First-principles data

Crystal, Space group, Case, Method, Result
Hf₂ZrO₆, P3̄1m, -, r²SCAN, energy of formation -3.64 eV per atom
Ba₂Pd₃PtTl₂In₂, P4̄m2, (112)-oriented surface, RPBE, adsorption energy of O by RPBE 0.21 eV; adsorption energy of CO by RPBE -1.06 eV; adsorption energy of O less that of CO by RPBE 1.27 eV